First-principles data

Compound & Space group & Theory & Result \\
\hline
Cr$_{3}$Ni & Pm$\bar{3}$n & PBEsol & volume 10.9 Å3/atom \\
Sc$_{5}$AgS$_{8}$ & F$\bar{4}$3m & SevenNet-l3i5 (machine-learned potential) & G$_{Hill}$ 19.28 GPa; Hill Young's modulus E$_{H}$ 53.07 GPa; C11 88.34 GPa; C12 62.95 GPa; C44 25.52 GPa; Poisson's ratio (Voigt–Reuss–Hill average) 0.376 \\
ordered In$_{0.5}$Ga$_{0.5}$Al$_{4}$As$_{2}$Bi$_{3}$ & Pm & WC & volume 28.6 Å3/atom \\
ordered In$_{0.75}$Ga$_{0.25}$As$_{0.75}$Sb$_{0.25}$ & Amm2 & r2SCAN & volume 28.6 Å3/atom \\
Nb2Br7Cl & Cm & rVV10 & G$_{Hill}$ 10.07 GPa; Hill Young's modulus E$_{H}$ 25.92 GPa; Poisson's ratio (Voigt–Reuss–Hill average) 0.288 \\
RuPtNi$_{3}$Al$_{5}$ & P4mm & SCAN & calculated band gap 0.00 eV \\
Co$_{5}$Zn$_{3}$ & Cmmm & MACE-MPA-0 (machine-learned potential) & minimum optical phonon frequency ω$_{min}$ at the Γ point (imaginary modes negative) 63.62 cm^-1 \\
Cs3BiAs6Se12 & P-3 & HSE06 & enthalpy of formation -0.52 eV per atom \\